Simulation summary

At the LDA level, a (11-20) slab of trigonal sodium chromium disulfide (P-3m1, no. 164) (7.0 Å film) shows an electron work function of 4.08 eV.
Experiment gives HgTe (F-43m) an ionisation energy of 5.5 eV (photoelectric threshold). According to HSE06, a (11-20) slab of wurtzite mercury telluride (P63mc, no. 186) (11.5 Å film) has a valence band maximum below the vacuum level of 5.38 eV.